Computed values

RuIrNi2Al4 (space group R-3m, #166); PBE; cell parameter a: 4.185 angstrom; c: 20.53 angstrom; density ρ: 8.297 g/cc; nearest-neighbor distance averaged over all atoms: 2.553 angstrom
In3GaO6 (space group R3), +2.4% biaxial strain in the (0001) plane; PBE; cell parameter a: 5.579 angstrom; c: 14.13 angstrom; density ρ: 6.671 g/cc; nearest-neighbor distance averaged over all atoms: 2.099 angstrom; distance from oxygen to the closest atom in its first coordination shell: 2.019 angstrom; maximum distance from O to its first-shell neighbors: 2.335 angstrom
Nb3Ta3PtAl (space group R3, #146), +2.25% biaxial strain in the (0001) plane; r²SCAN; cell parameter a: 7.482 angstrom; c: 8.763 angstrom; density ρ: 12.24 g/cc; nearest-neighbor distance averaged over all atoms: 2.664 angstrom; distance from platinum to the closest atom in its first coordination shell: 2.869 angstrom; maximum distance from Pt to its first-shell neighbors: 2.944 angstrom
L12 NbCo3 (space group Pm-3m, #221); PBEsol; cell parameter a: 3.584 angstrom; density ρ: 9.729 g/cc; nearest-neighbor distance averaged over all atoms: 2.534 angstrom
PtSSe (space group C2/m), +1.5% biaxial strain in the (010) plane; PBE+D3(BJ); cell parameter a: 11.71 angstrom; unit-cell parameter b: 3.641 angstrom; c: 6.440 angstrom; density ρ: 8.809 g/cc; nearest-neighbor distance averaged over all atoms: 2.442 angstrom; distance from sulfur to the closest atom in its first coordination shell: 2.405 angstrom
SnSi2C3 (space group Cm, #8), -1.5% biaxial strain in the (001) plane; PBE; cell parameter a: 16.73 angstrom; unit-cell parameter b: 3.211 angstrom; c: 5.689 angstrom; density ρ: 4.850 g/cc; nearest-neighbor distance averaged over all atoms: 1.919 angstrom; distance from tin to the closest atom in its first coordination shell: 2.079 angstrom
Hf2Mo2CN3 (space group P-6m2, #187), -1.5% uniaxial strain along [11-20]; PBEsol; cell parameter a: 2.968 angstrom; c: 11.41 angstrom; density ρ: 11.61 g/cc; nearest-neighbor distance averaged over all atoms: 2.215 angstrom; distance from hafnium to the closest atom in its first coordination shell: 2.243 angstrom; maximum distance from Hf to its first-shell neighbors: 2.247 angstrom
Co4Al3Si (space group R3, #146); PBE; cell parameter a: 6.505 angstrom; c: 7.783 angstrom; density ρ: 6.023 g/cc; nearest-neighbor distance averaged over all atoms: 2.345 angstrom; distance from aluminum to the closest atom in its first coordination shell: 2.384 angstrom; maximum distance from Al to its first-shell neighbors: 2.851 angstrom